We ran DFT (r2SCAN) on Cu2MgIn2S5 (C2221) and found that its formation energy is -0.83 eV per atom.